Li₅Be₂Cd₃P₅ (space group C2) by r2SCAN meta-GGA => bulk modulus B_0 65 GPa
BaSrRu4As4 (space group P4/mmm) by r2SCAN meta-GGA => bulk modulus B_0 85 GPa
NpNi (space group Fd-3m) by r2SCAN meta-GGA => bulk modulus B_0 143 GPa
FeCrO3 (space group R-3) by r²SCAN+U => bulk modulus B_0 222 GPa
Y₂Co₂IrB₆ (space group Cmmm) by r2SCAN meta-GGA => bulk modulus B_0 217 GPa
ThCr2Si2-type BaRu2As2 (space group I4/mmm) by r²SCAN+rVV10 => bulk modulus B_0 89 GPa
RbBeAs (space group P6₃/mmc) by r²SCAN+rVV10 => bulk modulus B_0 43 GPa
Cr₃AlC (space group Pm-3m) by r2SCAN meta-GGA => bulk modulus B_0 160 GPa
Pd₄Sn₇Bi (space group P-43m) by r2SCAN meta-GGA => bulk modulus B_0 88 GPa
GdB2C2 (space group P4/mbm) by r2SCAN meta-GGA => bulk modulus B_0 181 GPa
NaCu₂Sb₂ (space group P4/nmm) by r²SCAN+rVV10 => bulk modulus B_0 65 GPa
EuIrAl₄Si₂ (space group P4/mmm) by r2SCAN meta-GGA => bulk modulus B_0 103 GPa